DFT results

Formula & Space group & Theory & Lowest zone-centre optic mode frequency (negative when imaginary) [1/cm] \\
\hline
tetragonal CuPd₂Sn & P4/mmm, tetragonal & HSE & 101.3 \\